Simulation summary

monoclinic Ca2YCu4Ge4 [C2/m] | HSE12s | average DOS within approximately ±0.4 eV of the Fermi level: 0.350 states/eV per atom
trigonal Hf4TaSe10 [P-3m1], As at the Se position (site 1 of 5), 1 in every 40 substituted | optB88-vdW | average DOS within approximately ±0.4 eV of the Fermi level: 0.238 states/eV per atom